First-principles data

| compound | symmetry | method | formation energy from the elements [eV/atom] |
|---|---|---|---|
| InGa2As3 | Imm2 | GGA-PBE | -0.30 |
| BaSrS3 | I41md | r²SCAN | -1.88 |